Simulation summary

* bare Cu(100), ordered monolayer of the thiol C4H10S (R-SH → RS* + ½ H2, R = butyl), 4.51 molecules per nm², 2 per cell: rev-vdW-DF2 (remark: this kind of calculation missed its lab check; without the metal adatoms that real thiolates bind; such tilts were far too large) mean tilt of the tails from the surface normal 41 degrees
* hydroxylated α-Al2O3(0001), with 15.3 bridging OH per nm², ordered monolayer of the aminosilane C8H21NSi (O-H* + R-SiMe2(NMe2) → O-SiMe2R* + HNMe2, R = butyl), 2.04 molecules per nm², 2 per cell: rev-vdW-DF2 (remark: this kind of calculation missed its lab check; such tilts were far too large) mean tilt of the tails from the surface normal 50.5 degrees
* uncoated TiN(100) substrate, ordered monolayer of the thiol C11H24S (R-SH → RS* + ½ H2, R = undecyl), 2-molecule cell, 3.2 molecules/nm²: rev-vdW-DF2 (remark: this kind of calculation missed its lab check; such tilts were far too large) mean tilt of the tails from the surface normal 55 degrees
* clean anatase TiO2(101) surface, ordered monolayer of the sulfonic acid C18H38O3S (R-SO3H → RSO3* + H*, R = octadecyl, H* on a surface anion), 2-molecule cell, 5.17 molecules/nm²: rev-vdW-DF2 (remark: this kind of calculation missed its lab check; such tilts were far too large) mean tilt of the tails from the surface normal 26 degrees